Simulation summary

DFT (r2SCAN) run on Mn23C6 (#225) (remark: doubtful) finished: net spin magnetisation per cell = 21.35 Bohr magnetons, largest local magnetic moment (spin contribution) = 3.123 Bohr magnetons
DFT (LDA) run on silica (#122), antimony at the silicon position, 1/16 substitution finished: net spin magnetisation per cell = 1 Bohr magnetons, largest local magnetic moment (spin contribution) = 0.187 Bohr magnetons
DFT (r2SCAN) run on strontium aluminum niobate (#225), calcium at the niobium position, 1/4 substitution finished: net spin magnetisation per cell = 3 Bohr magnetons, largest local magnetic moment (spin contribution) = 0.260 Bohr magnetons
r2SCAN+D3(BJ)-ATM run on K2MoO3S (C2/m), neutral Mo interstitial, 28-atom cell finished: net spin magnetisation per cell = 2 Bohr magnetons, largest local magnetic moment (spin contribution) = 1.212 Bohr magnetons